Relaxed structures from a DFT study of the reaction Ga(C2H5)3(g) → Ga(C2H5)2* + C2H5* (dissociative adsorption; Ga(C2H5)2 goes to the Sb atom and C2H5 to the In atom) at two bonded surface atoms (bare In and bare Sb) on clean InSb(110)

They can include metastable forms and reference structures, such as a clean host or a free molecule. Learned potentials proposed many of the starting structures, and made any amorphous part.

A slab (C6GaH27In30Sb30), relaxed in r2SCAN+rVV10 with the first 24 atoms held:
94
Lattice="13.8336 0 0 0 13.0424 0 0 0 30" pbc="T T F"
H 0 1.01 6
H 4.611 1.01 6
H 9.222 1.01 6
H 2.306 3.898 6.024
H 6.917 3.898 6.024
H 11.528 3.898 6.024
H 0 7.532 6
H 4.611 7.532 6
H 9.222 7.532 6
H 2.306 10.419 6.024
H 6.917 10.419 6.024
H 11.528 10.419 6.024
In 0 0 7.429
In 4.611 0 7.429
In 9.222 0 7.429
Sb 2.306 4.891 7.429
Sb 6.917 4.891 7.429
Sb 11.528 4.891 7.429
In 0 6.521 7.429
In 4.611 6.521 7.429
In 9.222 6.521 7.429
Sb 2.306 11.412 7.429
Sb 6.917 11.412 7.429
Sb 11.528 11.412 7.429
In 2.303 3.165 9.689
In 6.916 3.158 9.679
In 11.53 3.164 9.685
In 2.308 9.689 9.687
In 6.917 9.69 9.689
In 11.531 9.686 9.684
Sb 4.608 1.53 9.76
Sb 9.223 1.53 9.759
Sb 13.832 1.527 9.762
Sb 0.003 8.057 9.757
Sb 4.612 8.057 9.754
Sb 9.224 8.059 9.754
Sb 2.302 4.764 12.035
Sb 6.92 4.778 12.008
Sb 11.533 4.764 12.029
In 0 6.41 12.028
In 4.605 6.407 12.022
In 9.23 6.407 12.018
Sb 2.306 11.277 12.041
Sb 6.914 11.276 12.045
Sb 11.526 11.263 12.043
In 4.61 12.924 12.033
In 9.226 12.909 12.02
In 13.829 12.912 12.03
Sb 0.008 1.547 14.307
Sb 9.258 1.547 14.295
Sb 4.619 1.581 14.301
Sb 9.203 8.033 14.32
Sb 4.61 8.063 14.308
Sb 13.826 8.068 14.323
In 2.3 3.21 14.43
In 6.959 3.186 14.361
In 11.549 3.211 14.422
In 2.306 9.71 14.431
In 6.919 9.711 14.439
In 11.503 9.692 14.435
In 4.577 5.939 16.133
In 13.805 5.92 16.114
In 0.006 12.443 16.097
In 4.605 12.478 16.085
In 9.238 12.456 16.097
In 9.194 5.967 16.221
Sb 2.274 4.543 16.94
Sb 6.869 4.473 16.898
Sb 11.512 4.524 16.934
Sb 2.32 11.079 16.925
Sb 6.913 11.118 16.914
Sb 11.534 11.067 16.926
H 8.785 8.661 17.526
H 5.582 8.045 17.607
H 9.999 7.527 18.122
C 9.029 7.987 18.352
H 4.936 6.738 18.639
C 5.644 7.58 18.601
Ga 7.466 6.807 18.852
H 9.178 4.158 19.422
H 4.224 8.963 19.532
H 9.979 9.567 19.526
C 9.207 8.802 19.649
H 5.9 9.479 19.635
C 5.248 8.604 19.669
H 8.284 9.318 19.93
H 9.996 5.525 20.163
C 9.153 4.837 20.279
C 7.822 5.579 20.359
H 6.989 4.877 20.451
H 9.5 8.166 20.487
H 5.316 8.177 20.673
H 9.347 4.235 21.172
H 7.791 6.205 21.26

A slab (C6GaH27In30Sb30), relaxed in r2SCAN+rVV10 with the first 24 atoms held:
94
Lattice="13.8336 0 0 0 13.0424 0 0 0 30" pbc="T T F"
H 0 1.01 6
H 4.611 1.01 6
H 9.222 1.01 6
H 2.306 3.898 6.024
H 6.917 3.898 6.024
H 11.528 3.898 6.024
H 0 7.532 6
H 4.611 7.532 6
H 9.222 7.532 6
H 2.306 10.419 6.024
H 6.917 10.419 6.024
H 11.528 10.419 6.024
In 0 0 7.429
In 4.611 0 7.429
In 9.222 0 7.429
Sb 2.306 4.891 7.429
Sb 6.917 4.891 7.429
Sb 11.528 4.891 7.429
In 0 6.521 7.429
In 4.611 6.521 7.429
In 9.222 6.521 7.429
Sb 2.306 11.412 7.429
Sb 6.917 11.412 7.429
Sb 11.528 11.412 7.429
In 2.304 3.159 9.68
In 6.919 3.162 9.684
In 11.526 3.164 9.686
In 2.307 9.69 9.69
In 6.916 9.686 9.684
In 11.532 9.69 9.687
Sb 4.611 1.53 9.759
Sb 9.222 1.526 9.762
Sb 13.831 1.529 9.761
Sb 0.002 8.057 9.756
Sb 4.611 8.057 9.755
Sb 9.225 8.06 9.755
Sb 2.308 4.78 12.01
Sb 6.923 4.768 12.023
Sb 11.526 4.769 12.028
In 4.619 6.408 12.022
In 9.223 6.414 12.026
In 13.829 6.413 12.028
Sb 6.907 11.261 12.043
Sb 11.53 11.275 12.042
In 0.001 12.922 12.035
In 4.609 12.91 12.021
In 9.214 12.903 12.023
Sb 2.301 11.269 12.052
Sb 9.223 1.542 14.294
Sb 0.009 1.581 14.302
Sb 4.642 1.561 14.288
Sb 4.592 8.025 14.327
Sb 0.001 8.061 14.325
Sb 9.211 8.071 14.321
In 2.342 3.201 14.372
In 6.937 3.215 14.412
In 11.515 3.197 14.408
In 6.887 9.693 14.436
In 11.528 9.708 14.432
In 2.315 9.709 14.453
In 9.178 5.915 16.101
In 13.778 5.899 16.106
In 9.238 12.446 16.092
In -0.001 12.478 16.086
In 4.635 12.474 16.089
In 4.578 5.987 16.264
Sb 2.241 4.477 16.921
Sb 6.895 4.514 16.928
Sb 11.473 4.523 16.918
Sb 2.316 11.135 16.919
Sb 6.927 11.081 16.92
Sb 11.547 11.078 16.926
H 4.3 8.708 17.526
H 0.976 7.983 17.632
H 5.537 7.558 18.038
C 4.561 7.985 18.302
C 1.219 7.775 18.682
Ga 2.959 6.83 18.81
H 13.776 6.029 19.046
H 1.371 8.769 19.12
H 12.954 7.572 19.285
H 4.587 4.103 19.365
C 0.079 7.056 19.402
H 5.482 9.502 19.568
C 4.733 8.709 19.652
H 3.802 9.181 19.981
H 5.463 5.438 20.096
C 4.594 4.786 20.22
C 3.295 5.578 20.304
H 2.436 4.908 20.402
H 5.058 8.026 20.439
H 0.28 6.979 20.473
H 4.769 4.179 21.113
H 3.289 6.207 21.204

A slab (C6GaH27In30Sb30), relaxed in r2SCAN+rVV10 with the first 24 atoms held:
94
Lattice="13.8336 0 0 0 13.0424 0 0 0 30" pbc="T T F"
H 0 1.01 6
H 4.611 1.01 6
H 9.222 1.01 6
H 2.306 3.898 6.024
H 6.917 3.898 6.024
H 11.528 3.898 6.024
H 0 7.532 6
H 4.611 7.532 6
H 9.222 7.532 6
H 2.306 10.419 6.024
H 6.917 10.419 6.024
H 11.528 10.419 6.024
In 0 0 7.429
In 4.611 0 7.429
In 9.222 0 7.429
Sb 2.306 4.891 7.429
Sb 6.917 4.891 7.429
Sb 11.528 4.891 7.429
In 0 6.521 7.429
In 4.611 6.521 7.429
In 9.222 6.521 7.429
Sb 2.306 11.412 7.429
Sb 6.917 11.412 7.429
Sb 11.528 11.412 7.429
In 2.304 3.163 9.686
In 6.919 3.159 9.679
In 11.528 3.166 9.688
In 2.302 9.685 9.682
In 6.917 9.69 9.69
In 11.524 9.688 9.687
Sb -0.001 1.529 9.76
Sb 4.611 1.531 9.759
Sb 9.225 1.528 9.761
Sb 4.61 8.059 9.751
Sb 9.22 8.055 9.759
Sb 13.83 8.056 9.758
Sb 2.302 4.76 12.032
Sb 6.915 4.778 12.008
Sb 11.528 4.769 12.031
In 0.002 6.408 12.029
In 4.603 6.405 12.013
In 9.226 6.414 12.035
Sb 2.305 11.264 12.038
Sb 6.92 11.274 12.048
Sb 11.526 11.275 12.041
In 0.002 12.911 12.024
In 4.608 12.907 12.018
In 9.222 12.924 12.037
Sb 4.576 1.541 14.296
Sb 13.828 1.548 14.297
Sb 9.213 1.578 14.306
Sb 4.625 8.038 14.304
Sb 0.01 8.065 14.325
Sb 9.222 8.069 14.331
In 2.289 3.209 14.427
In 6.869 3.183 14.359
In 11.535 3.205 14.417
In 2.329 9.696 14.429
In 6.907 9.712 14.446
In 11.532 9.709 14.431
In 0.047 5.918 16.119
In 9.265 5.907 16.11
In 13.822 12.45 16.09
In 4.602 12.453 16.102
In 9.226 12.472 16.088
In 4.629 6.004 16.236
Sb 2.336 4.517 16.939
Sb 6.963 4.482 16.888
Sb 11.573 4.538 16.928
Sb 2.294 11.077 16.916
Sb 6.923 11.11 16.929
Sb 11.517 11.078 16.925
H 5.037 8.687 17.5
H 8.079 7.814 17.816
H 3.639 7.679 17.881
C 4.63 7.988 18.235
Ga 6.065 6.669 18.868
C 7.833 7.574 18.86
H 9.112 5.82 19.17
H 7.681 8.553 19.329
H 9.935 7.358 19.436
H 3.777 9.593 19.437
C 8.979 6.838 19.553
C 4.418 8.718 19.578
H 4.586 4.793 19.72
H 6.908 3.783 20.026
H 5.361 9.077 20.002
C 5.403 5.351 20.187
H 3.94 8.074 20.318
H 8.793 6.741 20.624
C 6.429 4.396 20.793
H 4.936 5.948 20.98
H 7.222 4.933 21.315
H 5.969 3.714 21.513
